Formula  Space group  System  Theory  Result
cubic PtIn  P213  -  PBE  ρ_calc 13.91 g cm⁻³; formation energy ΔEcp relative to the most competing phases 79 meV per atom; crystal binding energy relative to isolated atoms 4.34 eV per atom; density of states at the Fermi energy 0.30 per eV per atom
trigonal Na3Co2AlO6  P-3m1  -  r2SCAN  cell volume per atom 9 Å³/atom
triclinic Ba2CoMnO4  P-1  -  r²SCAN+U  ρ_calc 5.60 g cm⁻³; formation energy ΔEcp relative to the most competing phases 86 meV per atom
BiTiOsO6  P312  -  r2SCAN  largest local moment 1.33 μB; net magnetization 0.00 T; E(lowest non-FM order) − E(FM) -37.5 meV per magnetic atom
tetragonal URh2GaGe  P4/nmm  -  r2SCAN  largest local moment 2.41 μB; net magnetization 0.00 T; magnitude of the spin polarisation P at the Fermi energy 5 %; E(lowest non-FM order) − E(FM) -86 meV per magnetic atom
orthorhombic Cs2LiAlSb2  Ibam  -  PBE  cell volume per atom 36 Å³/atom
monoclinic Ti3O5  C2/m  compare: mixture  LDA against the same mixture  LDA energy relative to the mixture of competing phases 0.0 meV per atom
triclinic Al3O4F  P-1  -  r²SCAN+rVV10  ΔEf -3.4 eV per atom